DFT results

triclinic Na3Lu3Te2O12 [#1] / HSE06 / theoretical smallest direct gap: 5.37 eV / theoretical density: 7.02 g cm⁻³ / decomposition energy ΔEd (compound minus competing phases): 1 meV atom⁻¹
hexagonal Pa2U [#194] / PBE / magnetic moment: 0.00 μ_B/atom